Y<sub>3</sub>PdAg<sub>2</sub> (space group P4/mmm), (110) surface plane, 10.0 Å film by HSE06 -> workfunction 3.2 eV
ScIrAl<sub>2</sub> (space group Cmcm), (001) surface plane, 14.0 Å film by PBEsol -> workfunction 4.0 eV
Ti<sub>2</sub>InN MAX phase, (11-20) surface plane, 6.1 Å film by HSE06 -> workfunction 3.4 eV
Nb<sub>2</sub>CoSi<sub>2</sub> (space group C2/m), (001) surface plane, 15.9 Å film by r2SCAN -> workfunction 3.9 eV